First-principles data

Q: What does transition-state theory on rev-vdW-DF2//r²SCAN+rVV10 give for the reaction C4H12NOSi* + H* → C4H13NOSi at a full inhibitor layer of bis(dimethylamino)dimethylsilane (bound by SiMe2(NMe2)2 + H* → SiC4H12N* + C2H7N; 2.0 per nm²) on β-Si3N4(0001) surface terminated with 6.0 OH nm⁻² and 6.0 NH nm⁻² (1.50 nm² cell) (remark: r2SCAN+rVV10 missed its lab check on layers' densities and losses; the adsorbed product is no minimum; the product isn't quite the equation's; the products lie above the transition state; the slab has a lower form)?
A: The log10(r_net / s⁻¹) per site at 150 °C, competing reactions neglected is -27.6, the log10(r_net / s⁻¹) per site at 250 °C, competing reactions neglected is -18.5, the log10(r_net / s⁻¹) per site at 350 °C, competing reactions neglected is -12.3 and the log10(r_net / s⁻¹) per site at 450 °C, competing reactions neglected is -7.9.

Q: What does transition-state theory on optB88-vdW//r²SCAN+rVV10 give for the reaction [C4H9O3P]H* + Hf(OtBu)4 → [C4H9O3P]Hf(OtBu)3* + tBuOH (Hf(OtBu)4 = tetrakis(tert-butoxo)hafnium) at a full inhibitor layer of butylphosphonic acid (bound by BuPO3H2 + OH* → PC4H10O3* + H2O; 3.4 per nm²) on amorphous SiO2 with 4.1 OH per nm² (1.45 nm² cell, gas at 10 Pa) (remark: not checked against measurements; a chelated product may be lower; crowded by its periodic images; from a constrained structure, not a true saddle; one patch of a glass that a learned potential made; the slab has a lower form; the top may be a constrained point on the way into the layer; with estimated vibrations)?
A: The log10(r_net / s⁻¹) per site at 150 °C, competing reactions neglected is 2.0, the log10(r_net / s⁻¹) per site at 250 °C, competing reactions neglected is 0.0 and the log10(r_net / s⁻¹) per site at 350 °C, competing reactions neglected is -1.3.